{"formula": "monoclinic Ta₂W₃S₁₀ (tantalum tungsten sulfide)", "sg": "Cm, no. 8", "case": "two-dimensional structure, 1L", "xc": "r2SCAN+D3(BJ)", "average nearest-neighbour interatomic distance [Å]": 2.416, "thickness t measured between outermost atomic centres [Å]": 3.117, "a-axis lattice constant [Å]": 3.246, "length of lattice vector b [Å]": 28.13}